Simulation summary

Q: What does DFT (PBEsol) give for Al self-diffusion along the Σ3 (112)[1-10] symmetric tilt grain boundary in fcc Al (remark: the same calculation in r2SCAN missed its lab check)?
A: The V_Al formation energy is 0.58 eV and the E_f(Al_i) is 0.81 eV.